{"formula": "(100) anti-K2NiF4-type Ca₄Bi₂O surface", "case": "9.4-Å-thick slab", "xc": "DFT-PBEsol", "surface energy γ [J m-2]": 0.86}